At the PET-OMAD-S (machine-learned potential) level, tetragonal Li3PS2Se2 in P-42m (Cmm2 site ordering, fraction of unlike pairs = 57%) (remark: doubtful: the cells may differ in a second way, such as a distortion that only some of them made, so their differences needn't come from the stated change) shows an energy relative to the Fmm2 order of -1.810 meV/atom. At the LDA level, orthorhombic Ga2Al2PN3 in Pmm2 (remark: doubtful: it includes the strain energy of another functional's geometry) shows an energy relative to the Fmm2 order of -10.22 meV/atom. According to WC, Tl2Ga2SeTe3 in Cmmm (remark: doubtful: it includes the strain energy of another functional's geometry) has an energy relative to the Fmm2 order of -0.357 meV/atom. At the LAK level, orthorhombic Na4Mg2SeS3 in Pmm2 (remark: doubtful: it includes the strain energy of another functional's geometry) shows an energy relative to the Fmm2 order of 1.303 meV/atom. At the rev-vdW-DF2 level, orthorhombic Nb4C3N in Pmm2 (remark: doubtful: it includes the strain energy of another functional's geometry) shows an energy relative to the Fmm2 order of -0.278 meV/atom. According to r²SCAN, orthorhombic Ga4TeSeS2 in Amm2 has an energy relative to the Fmm2 order of -4.702 meV/atom. At the r²SCAN level, orthorhombic Mg6As2BiSb in Ama2 (remark: doubtful: it includes the strain energy of another functional's geometry) shows an energy relative to the Fmm2 order of 5.729 meV/atom. According to r²SCAN, orthorhombic Cs2AgAuI3Cl3 in Amm2 (Amm2 site ordering, fraction of unlike pairs = 67%) (remark: doubtful: it includes the strain energy of another functional's geometry) has an energy relative to the Fmm2 order of -5.917 meV/atom.